DFT results

SiClN(CH3)2(ads) → SiN(CH3)2(ads) + Cl(ads) on Si-terminated Mo3Si(110) | rev-vdW-DF2 (remark: this method missed its lab check) | activation barrier from the adsorbed reactant 0.60 eV
Si-O bond-breaking step in wet etching of SiO2 (modeled by the Si(OH)3-OSiH3 cluster) by liquid water, no further explicit waters, etchant at 1 mol/L, an alternative to the lowest path found, direct path with no adduct | r²SCAN-D4/SMD//B3LYP-D4 (remark: this method missed its lab check) | Gibbs energy barrier at 25 °C (largest rise from the reactants or any minimum reached first) 136.2 kJ/mol
a regular Hf-O bond near the interface of amorphous HfO2 on amorphous InGa3Zn2O8, 1.7 Å into the amorphous HfO2 from interface 1, total charge 0, reaction: Hf-O + H2 → Hf-H + H-O | r²SCAN (remark: one path at one site in one model; not checked against measurements) | energy of the initial state relative to the neutral site alone and H2 in the gas 0.35 eV | energy of the transition state relative to the neutral site alone and H2 in the gas 1.66 eV | energy of the final state relative to the neutral site alone and H2 in the gas 1.01 eV
As2Se3 (amorphous), reaction As-Se + H2O → As-OH + H-Se of one molecule with one As-Se bond, at one 2.4 Å bond picked as typical, with the attacked As bonded to 3 Se, and the leaving Se to 1 Se and 1 As at an angle of 97° to the bond | r²SCAN+rVV10 (remark: a learned potential made the glass) | theoretical gap of the cell at Γ (before the molecule comes) 1.53 eV | theoretical gap of the cell at Γ (with the molecule beside it, before it reacts) 1.50 eV | theoretical gap of the cell at Γ (at the transition state) 1.36 eV | theoretical gap of the cell at Γ (in the product) 1.53 eV
InAl7N8 (space group Cm), Si on In's site, an ordered alloy | HSE06 | distance from the Si atom to its nearest neighbour, N (charge +1) 1.77 Å | displacement of the Si atom from the lattice site (charge +1) 0.03 Å
Al3O3N (amorphous), one H2 molecule | PBE0-D3(BJ) on r²SCAN+rVV10 geometries (remark: not checked against measurements; a learned potential made the glass; for the intact gas, which may also react with the glass) | barrier to permeation (highest point of the easiest path through the glass, relative to the free gas, median over 5 cells) 2.04 eV | barrier to diffusion (highest point of the easiest path through the glass, relative to the lowest site, median over 5 cells) 1.83 eV
polar tetragonal (P4mm) BaTiO3(001) slab between the (001) faces of two short-circuited aluminum electrodes, 16 cation planes thick, ending in TiO2 below and BaO above, fcc Al strained to fit the film, abrupt single-domain model, polarized toward the top interface, polarity named as it started | RPBE on r²SCAN+rVV10 geometries (remark: not checked against measurements; the film lost most of its polarization as it relaxed; an electrode reconstructed; carriers spilled into the film in r2SCAN+rVV10, so barriers and fields reflect a pinned band edge, not the interface; rough, as the potential in the film isn't linear) | out-of-plane electric field in the film (negative if it opposes the polarization) -1.3 MV/cm
2×1 reconstruction of Si(100) with one OH and one H coadsorbed on each dimer and OH at the same end of every dimer in a row, full inhibitor layer of aniline (bound by aniline → C6H6N* + H*, opening a bond of the surface), supercell area 1.18 nm², surface density 2.5 molecules per nm² | rev-vdW-DF2//r²SCAN+rVV10 (remark: r2SCAN+rVV10 missed its lab check on layers' densities and losses; this layer may not form) | mean reaction energy per molecule -0.72 eV | reaction energy of putting back the most weakly held molecule -0.55 eV
the reaction SiClF* → SiCl* + F* on Si-terminated tetragonal WSi2(112) | harmonic transition-state theory on RPBE//rev-vdW-DF2 | log10 of the forward rate constant in s⁻¹ (200 °C) 4.7 | log10 of the forward rate constant in s⁻¹ (300 °C) 6.1 | log10 of the forward rate constant in s⁻¹ (400 °C) 7.1 | log10 of the backward rate constant in s⁻¹ (300 °C, per site at unit coverages) 3.4
asymmetric 40.5° grain boundary (5 -14 3)/(-5 -13 6) (Σ23) in CsCl-type RhAl | GGA-PBEsol (remark: not checked against measurements) | grain boundary energy 1.68 J/m²
MoS2 monolayer on a polar CuGaP2Se6 monolayer, (2×2)/(1×1) supercell, lattice mismatch taken up by the polar layer, its dipole and Cu side facing MoS2 | optB86b-vdW (remark: not checked against measurements) | valence band maximum relative to the vacuum above -5.655 eV | conduction band minimum relative to the vacuum above -4.675 eV
MoO2Br2* → MoO2Br* + Br* on O-precovered, Si-terminated tetragonal MoSi2(112) (12.1 O/nm²), periodic surface cell of 1.24 square nanometres | rev-vdW-DF2 (remark: this method missed its lab check on clean surfaces' barriers; the surface itself rearranges; the layer rearranges into a higher form than its reference, and a lower one may exist; it may split as it lands; the layer has a lower arrangement that the search missed; may include a further rebuilding of the surface) | activation barrier from the adsorbed reactant 1.95 eV
bare Ge(100)-p(2×2) buckled-dimer surface, etch step (*Ge)2(*GeBr)GeBr → the surface without it + GeBr2(g) (GeBr2 leaving, with its neighbour's Br; once the site has reacted with 1 Br2), in-plane supercell area: 1.28 nm2 | r²SCAN+rVV10 (remark: this method missed its lab check on desorption; for the first to leave a perfect terrace) | reaction energy (to the separated products) 3.99 eV
Ir (space group Fm-3m), freestanding 0.77 nm (100) film, 4-atomic-layer slab, ordered F adsorption on the top side at a coverage of 6.7 × 10¹⁴ atoms/cm², conduction along [011] at 300 K | RPBE on rescaled r²SCAN geometries (remark: not checked against measurements) | ballistic conductance per width (Fermi level shifted by -0.2 eV) 14.2 G₀/nm | ballistic conductance per width (Fermi level shifted by -0.1 eV) 14.4 G₀/nm | ballistic conductance per width (Fermi level shifted by +0.1 eV) 13.1 G₀/nm | ballistic conductance per width (Fermi level shifted by +0.2 eV) 11.9 G₀/nm
OH-covered Cu2O(100) (5.6 bridging OH per nm²), a model for native Cu oxide, reaction O-H* + butanal → O-(butanal·H)*, 1.43 nm² periodic slab model | r²SCAN+rVV10 (remark: this method missed its lab check on barriers) | activation barrier (from the adsorbed state) 1.45 eV | transition-state energy (relative to the separated reactants) 0.71 eV
free pair of neutral aluminum and vanadium atoms, most stable electronic state found, E = 0 for the dissociated atoms | scalar-relativistic PBE0 (remark: not checked against measurements) | interaction energy (0.15 Å apart) 10380.6 eV | interaction energy (0.2 Å apart) 5929.6 eV | interaction energy (0.25 Å apart) 3744.8 eV | interaction energy (0.3 Å apart) 2560.7 eV | interaction energy (0.35 Å apart) 1759.6 eV | interaction energy (0.4 Å apart) 1225.7 eV
Mo native oxide, modeled as a-MoO3 with 4.1 OH/nm², reaction MoOCl4 → MoOCl3* + Cl*, 1.46 nm² periodic slab model | rev-vdW-DF2//r²SCAN+rVV10 (remark: not checked against measurements; one patch of a glass that a learned potential made) | reaction energy (from the separated reactants to the adsorbed products) -0.85 eV
bare Ru(0001) versus amorphous SiO2 with 4.1 OH per nm², initial uptake of bis(diethylamino)silane after the inhibitor aniline (100 Pa; a layer with a one-molecule gap in each cell wherever it stays), precursor at 10 Pa | transition-state theory on optB88-vdW//r²SCAN+rVV10 (no better than guessing on published processes) (remark: r2SCAN+rVV10 missed its lab check on sticking probabilities; first steps on ideal surfaces, not a film's selectivity; one patch of a glass that a learned potential made; the reference surface relaxed to a lower form; the slab has a lower form; this approach missed its lab check on selectivity; uptake on Ru(0001) is rough) | log10 of the uptake rate on Ru(0001) over that on SiO2 (150 °C) 0.0 | log10 of the uptake rate on Ru(0001) over that on SiO2 (250 °C) 0.0 | log10 of the uptake rate on Ru(0001) over that on SiO2 (350 °C) 0.3
polar orthorhombic (Pca21) Hf0.5Zr0.5O2 with Ga on 6.25% of the cation sites and compensating vacancies on 1.56% of the O sites, clamped to the polar phase's (001) plane at -1% biaxial strain, in its own lowest orientation, one quasi-random Hf15Zr15Ga2O63 cell | GGA-PBEsol (remark: not checked against measurements) | energy relative to the polar Pca21 film 0.0 meV per formula unit
vapor-phase conversion of SnCl4 and Si2H6 into SnHCl3 and SiH3SiH2Cl by exchange of ligands | ωB97X-D3(BJ) | Sn-Cl distance (reacting bond in the first reactant) 2.28 Å | Sn-Cl Mayer bond order (reacting bond in the first reactant) 1.04 | Hirshfeld charge on the Sn in the first reactant 0.56 e | Si-H distance (reacting bond in the second reactant) 1.49 Å | Si-H Mayer bond order (reacting bond in the second reactant) 0.95 | Hirshfeld charge on the Si at the reaction site in the second reactant 0.2 e
single Rh atom adsorbed on clean InAs(110) | r²SCAN+rVV10 (remark: this method missed its lab check on metal adatoms; the adatom is metastable, as it's lower once it enters or rearranges the surface; it lies within the top layers, so is no ordinary adatom) | adsorption energy from the free atom (negative if bound) -4.136 eV
PH3 adsorbed on bare wurtzite-phase ZnO(10-10), adsorbed as the whole molecule, 0.75 per square nanometre | RPBE-D3//r²SCAN+rVV10 (remark: not checked against measurements) | adsorption energy (negative if bound) -0.99 eV
gaseous Ir(Me-amd)2⁻, singlet, anion of: bis(N,N'-dimethylacetamidinato)iridium | ωB97X-D3(BJ) (remark: more diffuse functions might bind the anion more) | zero-point energy 7.101 eV
Si(001) channel with Al-doped HfO2/SiO2 as gate dielectric, O atom (bonded to 2 Si at 1.60 to 1.64 Å with an angle of 152°; 3.3 Å from the defect's centre; 1.0 Å into the amorphous SiO2 from the Si/SiO2 interface at the channel's upper face) at a Si dangling bond (backed by three Si) (charge 0; spin moment 1 μB; 0.7 Å into the Si from the Si/SiO2 interface at the channel's upper face) in a stack | HSE06 (remark: one small model of the interface) | intrinsic-atomic-orbital (IAO) charge of O (ground state) -0.90 e